Computed values

formula	symmetry	theory	remark	result
KAsS2	P-3m1	HSE06	-	heat of formation -0.49 eV/atom
BaSrTiTe<sub>2</sub>Se<sub>2</sub>	P2<sub>1</sub>, monoclinic	PBEsol	doubtful: the cell and its end members may not have kept one structure	mixing energy relative to BaSrTiSe<sub>4</sub> and BaSrTiTe<sub>4</sub> in the P21/m structure 7.944 meV per atom